Simulation summary

## delafossite-type CuNbN₂, (01-12) surface plane
r²SCAN results
specific surface energy: 0.66 J/m2

## rhombohedral NaAcS₂ (R-3m), (0001) surface plane, another cut
r²SCAN+rVV10 results
remark: may be polar
specific surface energy: 1.19 J/m2